Computed values

amorphous indium-zinc oxide (1:3 In:Zn), O atom (bonded to 1 In and 3 Zn; 3.35 Å from the defect) at interstitial H (charge +1; as a hydroxyl; nearest metals Zn at 2.4 Å, Zn at 2.5 Å, Zn at 2.7 Å, In at 2.8 Å and Zn at 3.0 Å) | r²SCAN (remark: such values missed their lab check; a learned potential made the glass) | ¹⁷O quadrupole coupling C_Q (eQV_zz/h): -1.36 MHz | asymmetry η_Q of the quadrupole coupling tensor: 0.86
amorphous gallium-zinc oxide (5:1 Ga:Zn), O atom (bonded to 3 Ga; 2.96 Å from the defect) at an O vacancy holding one H (charge -1; as H on metal; the missing O was bonded to 3 Ga; nearest metals Ga at 1.8 Å, Ga at 1.8 Å, Ga at 1.9 Å, Zn at 3.6 Å and Ga at 3.6 Å) | r²SCAN (remark: such values missed their lab check; a learned potential made the glass; metals trap two of the electrons) | ¹⁷O quadrupole coupling C_Q (eQV_zz/h): 5.37 MHz | asymmetry η_Q of the quadrupole coupling tensor: 0.48
amorphous indium-gallium oxide (1:1 In:Ga), O atom (bonded to 2 In and 2 Ga at 1.92 to 2.17 Å), defect-free, melt-quenched sample 6 | r²SCAN with semicore states (remark: such values missed their lab check; a learned potential made the glass; the sign means little, as η is near 1) | ¹⁷O quadrupole coupling C_Q (eQV_zz/h): -1.87 MHz
amorphous oxide with a metal composition of In:Ga:Zn = 3:2:1, O atom (bonded to 2 In and 1 Ga at 1.82 to 2.14 Å), defect-free, melt-quenched sample 3 | LAK on r²SCAN geometries (remark: such values missed their lab check; a learned potential made the glass) | ¹⁷O quadrupole coupling C_Q (eQV_zz/h): -4.03 MHz
amorphous Ga-Zn oxide (Ga:Zn = 1:1), O atom (bonded to 2 Ga and 1 Zn; 2.86 Å from the defect) at interstitial H (charge +1; as a hydroxyl; nearest metals Ga at 2.4 Å, Zn at 2.4 Å, Ga at 3.0 Å, Zn at 3.1 Å and Zn at 3.5 Å) | r²SCAN (remark: such values missed their lab check; a learned potential made the glass) | ¹⁷O quadrupole coupling C_Q (eQV_zz/h): -4.03 MHz | asymmetry η_Q of the quadrupole coupling tensor: 0.88
amorphous indium-zinc oxide (5:1 In:Zn), O atom (bonded to 2 In and 2 Zn; 3.59 Å from the defect) at interstitial H (charge +1; as a hydroxyl; nearest metals Zn at 2.5 Å, In at 2.6 Å, In at 2.7 Å, In at 2.9 Å and In at 3.1 Å) | r²SCAN (remark: such values missed their lab check; a learned potential made the glass) | ¹⁷O quadrupole coupling C_Q (eQV_zz/h): 2.60 MHz | asymmetry η_Q of the quadrupole coupling tensor: 0.54
amorphous In-Zn oxide (In:Zn = 1:1), O atom (bonded to 2 In and 2 Zn; 2.85 Å from the defect) at an O vacancy with one H 4.6 Å away (charge -1; as H on metal; the missing O was bonded to 3 In and 1 Zn; the metals nearest to the vacant site are In at 1.7 Å, In at 2.3 Å, In at 2.5 Å, In at 2.5 Å and Zn at 3.5 Å) | LAK on r²SCAN geometries (remark: such values missed their lab check; a learned potential made the glass; it may ionize in a larger cell; metals trap two of the electrons, and in HSE06 such forms are almost never as stable as charge +1) | ¹⁷O quadrupole coupling C_Q (eQV_zz/h): -1.32 MHz
amorphous oxide with a metal composition of In:Ga:Zn = 1:1:4, O atom (bonded to 2 In and 2 Zn; 3.49 Å from the defect) at an O vacancy with one H 3.4 Å away (charge -1; as H on metal; the missing O was bonded to 1 Ga and 2 Zn; the metals nearest to the vacant site are Zn at 1.6 Å, Zn at 1.7 Å, Zn at 2.1 Å, Zn at 2.2 Å and Zn at 3.3 Å) | r²SCAN (remark: such values missed their lab check; a learned potential made the glass; it may ionize in a larger cell; metals trap two of the electrons, and in HSE06 such forms are almost never as stable as charge +1; includes a lasting rearrangement of the glass) | ¹⁷O quadrupole coupling C_Q (eQV_zz/h): -1.90 MHz | asymmetry η_Q of the quadrupole coupling tensor: 0.37
amorphous indium-gallium oxide (1:2 In:Ga), O atom (bonded to 1 In and 2 Ga at 1.83 to 2.06 Å), defect-free, melt-quenched sample 8 | LAK on r²SCAN geometries (remark: such values missed their lab check; a learned potential made the glass) | ¹⁷O quadrupole coupling C_Q (eQV_zz/h): 5.03 MHz
amorphous In-Ga-Zn oxide (In:Ga:Zn = 2:1:2), O atom (bonded to 1 In, 1 Ga and 1 Zn; 3.07 Å from the defect) at interstitial H (charge -1; as a hydroxyl; nearest metals Zn at 2.4 Å, In at 2.5 Å, Zn at 2.6 Å, Zn at 3.0 Å and In at 3.0 Å) | HSE06 on r²SCAN geometries (remark: such values missed their lab check; a learned potential made the glass; it may ionize in a larger cell; metals trap two of the electrons, and in HSE06 such forms are almost never as stable as charge +1; includes a lasting rearrangement of the glass) | ¹⁷O quadrupole coupling C_Q (eQV_zz/h): -3.81 MHz
amorphous Ga-Zn oxide (Ga:Zn = 1:5), O atom (bonded to 1 Ga and 3 Zn at 1.86 to 2.10 Å), defect-free, quenched sample 6 | r²SCAN with semicore states (remark: such values missed their lab check; a learned potential made the glass; the sign means little, as η is near 1) | ¹⁷O quadrupole coupling C_Q (eQV_zz/h): 2.83 MHz
amorphous In-Ga-Zn oxide (In:Ga:Zn = 1:1:2), O atom (bonded to 1 Ga and 3 Zn; 3.06 Å from the defect) (the lower in coupling of 2 such) at interstitial H (charge -1; as H on metal; nearest metals Zn at 1.6 Å, In at 1.9 Å, Ga at 2.5 Å, Ga at 3.0 Å and Ga at 3.4 Å) | HSE06 on r²SCAN geometries (remark: such values missed their lab check; a learned potential made the glass; usually not the lowest form at this charge; includes a lasting rearrangement of the glass) | ¹⁷O quadrupole coupling C_Q (eQV_zz/h): -2.49 MHz
amorphous oxide with a metal composition of In:Ga:Zn = 5:1:6, O atom (bonded to 2 In and 2 Zn; 3.07 Å from the defect) at an O vacancy with one H 2.5 Å away (charge -1; as H on metal; the missing O was bonded to 2 In and 2 Zn; the metals nearest to the vacant site are In at 1.6 Å, In at 1.9 Å, In at 2.5 Å, Zn at 2.5 Å and Zn at 2.8 Å) | r²SCAN (remark: such values missed their lab check; a learned potential made the glass; it may ionize in a larger cell; metals trap two of the electrons, and in HSE06 such forms are almost never as stable as charge +1; includes a lasting rearrangement of the glass; the sign means little, as η is near 1) | ¹⁷O quadrupole coupling C_Q (eQV_zz/h): -2.70 MHz | asymmetry η_Q of the quadrupole coupling tensor: 0.99
amorphous In-Zn oxide (In:Zn = 1:2), O atom (bonded to 2 In and 1 Zn at 1.93 to 2.12 Å), defect-free, quenched sample 7 | LAK on r²SCAN geometries (remark: such values missed their lab check; a learned potential made the glass; the sign means little, as η is near 1) | ¹⁷O quadrupole coupling C_Q (eQV_zz/h): 4.80 MHz
amorphous gallium-zinc oxide (1:2 Ga:Zn), O atom (bonded to 4 Zn; 2.66 Å from the defect) at interstitial H (charge +1; as a hydroxyl; nearest metals Ga at 2.5 Å, Zn at 2.6 Å, Zn at 2.7 Å, Ga at 2.8 Å and Zn at 3.0 Å) | r²SCAN (remark: such values missed their lab check; a learned potential made the glass; includes a lasting rearrangement of the glass) | ¹⁷O quadrupole coupling C_Q (eQV_zz/h): -1.88 MHz | asymmetry η_Q of the quadrupole coupling tensor: 0.56
amorphous indium-zinc oxide (2:1 In:Zn), O atom (bonded to 3 In; 2.51 Å from the defect) at an O vacancy (charge +2; the missing O was bonded to 4 In and 1 Zn; nearest metals In at 2.3 Å, In at 2.3 Å, Zn at 2.4 Å, In at 2.4 Å and In at 2.5 Å) | r²SCAN (remark: such values missed their lab check; a learned potential made the glass) | ¹⁷O quadrupole coupling C_Q (eQV_zz/h): 5.13 MHz | asymmetry η_Q of the quadrupole coupling tensor: 0.17
amorphous oxide with a metal composition of In:Ga:Zn = 2:1:1, O atom (bonded to 2 Ga and 2 Zn; 2.83 Å from the defect) at an O vacancy with one H 2.1 Å away (charge -1; as H on metal; the missing O was bonded to 2 Ga and 1 Zn; the metals nearest to the vacant site are Ga at 1.6 Å, Zn at 1.9 Å, Ga at 1.9 Å, Ga at 2.7 Å and Zn at 3.4 Å) | LAK on r²SCAN geometries (remark: such values missed their lab check; a learned potential made the glass; it may ionize in a larger cell; metals trap two of the electrons, and in HSE06 such forms are almost never as stable as charge +1) | ¹⁷O quadrupole coupling C_Q (eQV_zz/h): 2.70 MHz
amorphous oxide with a metal composition of In:Ga:Zn = 3:1:1, O atom (bonded to 1 In, 1 Ga and 2 Zn; 2.64 Å from the defect) at an O vacancy with one H 3.6 Å away (charge -1; as H on metal; the missing O was bonded to 3 In; the metals nearest to the vacant site are Ga at 1.7 Å, In at 1.7 Å, In at 2.3 Å, In at 3.1 Å and In at 3.1 Å) | HSE06 on r²SCAN geometries (remark: such values missed their lab check; a learned potential made the glass; it may ionize in a larger cell; metals trap two of the electrons, and in HSE06 such forms are almost never as stable as charge +1) | ¹⁷O quadrupole coupling C_Q (eQV_zz/h): 2.63 MHz
amorphous In-Ga-Zn oxide (In:Ga:Zn = 1:3:6), O atom (bonded to 4 Zn at 1.97 to 2.07 Å), defect-free, quenched sample 5 | LAK on r²SCAN geometries (remark: such values missed their lab check; a learned potential made the glass) | ¹⁷O quadrupole coupling C_Q (eQV_zz/h): -2.90 MHz
amorphous In-Ga-Zn oxide (In:Ga:Zn = 2:3:1), O atom (bonded to 1 In and 2 Zn; 3.05 Å from the defect) at an O vacancy holding one H (charge +1; as H on metal; the missing O was bonded to 1 In, 1 Ga and 2 Zn; nearest metals Zn at 1.9 Å, Zn at 2.0 Å, Ga at 2.1 Å, In at 2.4 Å and In at 3.3 Å) | r²SCAN (remark: such values missed their lab check; a learned potential made the glass) | ¹⁷O quadrupole coupling C_Q (eQV_zz/h): 4.70 MHz | asymmetry η_Q of the quadrupole coupling tensor: 0.71
amorphous oxide with a metal composition of In:Ga:Zn = 1:3:2, O atom (bonded to 1 In, 1 Ga and 1 Zn; to 1 In, 1 Ga and 2 Zn without the defect; 3.02 Å from the defect) at an O vacancy with one H 2.5 Å away (charge -1; as H on metal; the missing O was bonded to 2 In, 1 Ga and 1 Zn; the metals nearest to the vacant site are In at 1.8 Å, In at 1.9 Å, Ga at 2.3 Å, Zn at 2.5 Å and Zn at 3.7 Å) | LAK on r²SCAN geometries (remark: such values missed their lab check; a learned potential made the glass; metals trap two of the electrons, and in HSE06 such forms are almost never as stable as charge +1) | ¹⁷O quadrupole coupling C_Q (eQV_zz/h): 3.70 MHz
amorphous Ga-Zn oxide (Ga:Zn = 2:1), O atom (bonded to 3 Ga at 1.86 to 1.95 Å) (the higher in coupling of 2 such), defect-free, quenched sample 5 | r²SCAN with semicore states (remark: such values missed their lab check; a learned potential made the glass) | ¹⁷O quadrupole coupling C_Q (eQV_zz/h): 6.13 MHz
amorphous Ga2O3, O atom (bonded to 3 Ga; 2.36 Å from the defect) at an O vacancy holding one H (charge -1; as H on metal; the missing O was bonded to 3 Ga; nearest metals Ga at 1.4 Å, Ga at 1.7 Å, Ga at 2.1 Å, Ga at 3.1 Å and Ga at 3.5 Å) | LAK on r²SCAN geometries (remark: such values missed their lab check; a learned potential made the glass; metals trap two of the electrons) | ¹⁷O quadrupole coupling C_Q (eQV_zz/h): 5.14 MHz
amorphous indium-gallium oxide (3:1 In:Ga), O atom (bonded to 3 In; 2.93 Å from the defect) at an O vacancy holding one H (charge +1; as H on metal; the missing O was bonded to 3 In and 1 Ga; nearest metals In at 2.1 Å, In at 2.1 Å, Ga at 2.4 Å, In at 2.6 Å and In at 3.6 Å) | LAK on r²SCAN geometries (remark: such values missed their lab check; a learned potential made the glass) | ¹⁷O quadrupole coupling C_Q (eQV_zz/h): 4.70 MHz